* ScTeCl, 2D form: DFT-PBEsol (remark: doubtful) electron affinity 4.6 eV
* Hf3TiS8, sheet, +3% biaxial strain in its plane: TM electron affinity 5.5 eV